Calculated properties

Formula  Symmetry  Case  Theory  Remark  Q at fixed vacancy concentration [eV]
Al<sub>3</sub>Ti  I4/mmm  vacancy-mediated migration of W, initial configuration W on Al site plus V(Al), ground-state pair has W shifted to the Ti site  r²SCAN  this method missed its lab check; a lower, disordered structure isn't counted; an upper bound  1.01